At the VASP (PBE, full mesh) level, O–Ge in 1.9 µm of silicon, doped to 2e14 cm⁻³ shows a first level above the VBM of 0.884 eV, an E_C − E_T of the last level of 0.270 eV and a log10 dark current of -19.0 A/cm². According to VASP (PBE, full mesh), 4 micron thick silicon with a doping level of 6E14/cm³ and containing Te-Ga centers has a first level above the VBM of 0.878 eV, an E_C − E_T of the last level of 0.276 eV and a log10 dark current of -20.1 A/cm². According to PBE plus HSE06's difference at one k-point, with HSE06 band edges, 8 micron thick silicon with a doping level of 2E14/cm³ and containing Se-Ga centers has a first level above the VBM of 0.905 eV and an E_C − E_T of the last level of 0.249 eV. At the PBE plus HSE06's difference at one k-point, with HSE06 band edges level, the O defect in 4e14 cm⁻³ doped Si of thickness 3 µm shows a first level above the VBM of 0.838 eV and an E_C − E_T of the last level of 0.317 eV. At the VASP (PBE, one k-point) level, the Te–In pair in 7 µm thick Si doped to 3 × 10¹⁵ cm⁻³ shows a first level above the VBM of 0.802 eV, an E_C − E_T of the last level of 0.352 eV and a log10 dark current of -19.4 A/cm². According to VASP (PBE, full mesh), Se–Al in 3 µm of silicon, doped to 1.5e15 cm⁻³ has a first level above the VBM of 0.767 eV, an E_C − E_T of the last level of 0.387 eV and a log10 dark current of -17.9 A/cm². According to VASP (PBE, full mesh), Te–Sn in 4 µm of silicon, doped to 1e15 cm⁻³ has a first level above the VBM of 0.551 eV, an E_C − E_T of the last level of 0.334 eV and a log10 dark current of -17.4 A/cm². At the VASP (PBE, full mesh) level, the Te–Al pair in 3 µm thick Si doped to 1.5 × 10¹⁵ cm⁻³ shows a first level above the VBM of 0.866 eV, an E_C − E_T of the last level of 0.288 eV and a log10 dark current of -20.0 A/cm².